SbO2F (Cmc21) / r2SCAN+rVV10 / bulk elastic modulus 64 GPa
Cs$_2$LiSbBr$_6$ (Fm-3m) / r2SCAN+rVV10 / bulk elastic modulus 22 GPa
MgAu$_3$ (Pm-3m) / DFT-r2SCAN / bulk elastic modulus 126 GPa
Y4NiPt3 (Pm) / DFT-r2SCAN / bulk elastic modulus 102 GPa
Cs$_2$EuCdSb$_2$ (Pmc2$_1$) / r2SCAN+rVV10 / bulk elastic modulus 24 GPa
CuPt-ordered InAs$_{0.5}$P$_{0.5}$ / r2SCAN+rVV10 / bulk elastic modulus 65 GPa
ScV$_2$B$_6$ (P6/mmm) / DFT-r2SCAN / bulk elastic modulus 255 GPa
Tl$_3$InTe$_3$ (P-1) / r2SCAN+rVV10 / bulk elastic modulus 21 GPa
Zr2Si (I4/mcm) / DFT-r2SCAN / bulk elastic modulus 132 GPa
K$_2$VO$_2$(AsO$_4$) (P2$_1$) / DFT-r2SCAN / bulk elastic modulus 18 GPa
PrNi$_4$Ge (Cmmm) / DFT-PBE / bulk elastic modulus 136 GPa
Be$_2$ReO$_5$F (P-1) / r2SCAN+rVV10 / bulk elastic modulus 39 GPa
AgBiF$_4$ (P4/mmm) / DFT-r2SCAN / bulk elastic modulus 81 GPa
HfNi$_4$Ga$_3$ (Im-3m) / DFT-r2SCAN / bulk elastic modulus 168 GPa
Lu2NiPt (Amm2) / DFT-r2SCAN / bulk elastic modulus 108 GPa
RuBe$_2$ (P6$_3$/mmc) / DFT-r2SCAN / bulk elastic modulus 211 GPa
Rh$_2$Au$_6$Ga$_3$ (Immm), spin-paired calculation / DFT-r2SCAN / bulk elastic modulus 156 GPa
Tl$_2$Cd$_2$Hf$_3$S$_9$ (C2/m) / r2SCAN+rVV10 / bulk elastic modulus 60 GPa
W$_2$IrB$_6$ (Cmcm) / DFT-r2SCAN / bulk elastic modulus 322 GPa
ScHfNi$_2$ (Fm-3m) / DFT-r2SCAN / bulk elastic modulus 142 GPa
LuYCo$_6$B$_4$ (P6/mmm) / DFT-r2SCAN / bulk elastic modulus 216 GPa
KNb$_4$O$_5$F (P4/mmm) / DFT-PBE / bulk elastic modulus 144 GPa
NiV$_2$N$_2$ (I4/mmm), spin-paired calculation / DFT-r2SCAN / bulk elastic modulus 273 GPa
Al$_3$AsO$_6$ (P2$_1$/m) / r2SCAN+rVV10 / bulk elastic modulus 136 GPa
Pt$_6$Ge (P4/mmm), spin-paired calculation / DFT-r2SCAN / bulk elastic modulus 232 GPa
KRe$_3$O$_2$N$_4$ (Cm) / r2SCAN+rVV10 / bulk elastic modulus 106 GPa
K$_2$NaYF$_6$ double perovskite / DFT-PBE / bulk elastic modulus 34 GPa
Mg$_3$Ti$_4$Nb$_2$N$_9$ (I4$_1$/a) / DFT-r2SCAN / bulk elastic modulus 254 GPa
TlMn$_3$O$_6$ (C2/m) / r2SCAN+rVV10 / bulk elastic modulus 96 GPa
D022 HfGa$_3$ (I4/mmm) / DFT-r2SCAN / bulk elastic modulus 114 GPa
TlAl2SbO6 (C2/m) / r2SCAN+rVV10 / bulk elastic modulus 77 GPa
UO$_2$ (Pnma) / r2SCAN+U / bulk elastic modulus 180 GPa [experiment: UO2 (Fm-3m): bulk modulus = 213 GPa (ceramic, 298 K, extrapolated to zero porosity)]